Computed values

Sr3RuFe2O9 [P-3m1] by HSE => calculated bandgap energy 0.00 eV
Mo5Ge3 [I4/mcm, No. 140], -1.5% axial strain in the [001] direction by r²SCAN => V/N 14.9 Å³/atom
Ni2B [I4/mcm, No. 140] by LDA (VWN) => D(E) averaged from about 0.2 eV below to about 0.2 eV above EF 0.611 states/eV per atom
Pt2Ag7 [I4/mmm, No. 139] by r²SCAN => enthalpy of formation -0.01 eV/atom
CdNa2SiSe4 [I-42m, No. 121] by GGA-PBEsol => 50th-percentile optical transition energy 5.253 eV
MgCoIrSn [F-43m] by GGA-PBEsol => D(E) averaged from about 0.2 eV below to about 0.2 eV above EF 0.475 states/eV per atom, Fermi velocity averaged over the Fermi surface 3.854 10⁵ m/s, DOS spin polarization near EF 40.84 %, Voigt–Reuss–Hill shear modulus 48.25 GPa, Young's modulus (Voigt–Reuss–Hill average) 132.1 GPa, elastic stiffness constant C11 186.6 GPa
Ta3Nb2C5 [Immm], +2.25% biaxial strain in the (010) plane, other dimensions held by r²SCAN => average nearest-neighbor distance ⟨dNN⟩ 2.237 Å, d_min(Nb–first shell) 2.237 Å, first-shell Nb bond distance (max.) 2.306 Å
Pb4HgSeTe4 [I4/mmm] by GGA-PBEsol => V/N 31.7 Å³/atom